DFT results

According to r2SCAN with HSE06 band edges, interstitial C in α-Si3N4 (P31c) (remark: a lower state may be missing; a further charge may be stable) has a lowest thermodynamically stable charge state of -2 e.
At the DD-RSH-CAM level, Sn on the Se site (SnSe) in 2H-tungsten(IV) selenide shows a lowest thermodynamically stable charge state of -2 e.
At the DD-RSH-CAM level, Si at an interstitial site (Si_i) in ordered In0.125Al0.875N (Cm) (ordered alloy) (remark: a lower state may be missing; this method missed its lab check) shows a lowest thermodynamically stable charge state of -2 e.
According to r2SCAN+rVV10 with HSE06 band edges, Ru at an interstitial site (Ru_i) in wurtzite cadmium monosulfide (remark: a lower state may be missing) has a lowest thermodynamically stable charge state of 0.00 e.
At the HSE level, Ba on the Ge site (BaGe) in ordered Ge0.25Si0.75 (P-4m2) (ordered alloy) (remark: a charge may not be stable; a further charge may be stable; this method missed its lab check) shows a lowest thermodynamically stable charge state of -2 e.
At the r2SCAN with HSE06 band edges level, Sb on Pb's site in tetragonal PbTiO3 (P4mm) (remark: a further charge may be stable; this method missed its lab check) shows a lowest thermodynamically stable charge state of 0.00 e.
At the DD-RSH-CAM level, Si at an interstitial site (Si_i) in zinc blende boron nitride (remark: a lower state may be missing; the guest may have taken a host atom's site; this method missed its lab check) shows a lowest thermodynamically stable charge state of 0.00 e.
According to r2SCAN with HSE06 band edges, As on Si's site in Si2ON2 (Cmc21) (remark: a charge may not be stable; the carriers may be the host's own; a further charge may be stable; this method missed its lab check) has a lowest thermodynamically stable charge state of -4 e.
According to r2SCAN with HSE06 band edges, O at an interstitial site (O_i) in Al7BN8 (Cm) (ordered alloy) (remark: a lower state may be missing) has a lowest thermodynamically stable charge state of -2 e.
At the DD-RSH-CAM level, Ru on the Ti site (RuTi) in cubic strontium titanium trioxide (Pm-3m) shows a lowest thermodynamically stable charge state of -2 e.
According to DD-RSH-CAM, interstitial Mg in ferroelectric LiTaO3 (R3c) (remark: a lower state may be missing; a further charge may be stable; this method missed its lab check) has a lowest thermodynamically stable charge state of 0.00 e.
At the r2SCAN with HSE06 band edges level, Ba on the Si site (BaSi) in zinc blende Ge0.5Si0.5 (F-43m) (remark: a further charge may be stable; a charge may not be stable) shows a lowest thermodynamically stable charge state of -2 e.
At the r2SCAN with HSE06 band edges level, Mg at an interstitial site (Mg_i) in wurtzite beryllium monoxide (P63mc) (remark: the carriers may be the host's own; a lower state may be missing; the guest may have taken a host atom's site; a further charge may be stable) shows a lowest thermodynamically stable charge state of 0.00 e.
According to DD-RSH-CAM, Ni on Y's site in YAl3N4 (Cm) (an ordered alloy) (remark: this method missed its lab check) has a lowest thermodynamically stable charge state of -1 e.
According to HSE, Nb on the Al site (NbAl) in zinc blende aluminium arsenide (F-43m) has a lowest thermodynamically stable charge state of 0.00 e.
At the r2SCAN with HSE06 band edges level, Pt on the Al site (PtAl) in corundum (aluminum(III) oxide) (remark: a further charge may be stable) shows a lowest thermodynamically stable charge state of -3 e.